Computed values

BaMg4O5 (C2/m) / PET-OMAD-S (machine-learned potential) / lowest q = 0 optical phonon frequency ν_opt (minus sign if imaginary): 78.58 1/cm
CuGa2AsSe2 (I-4m2), keeping the CuGa2AsTe2 lattice / HSE / calculated band gap: 0.32 eV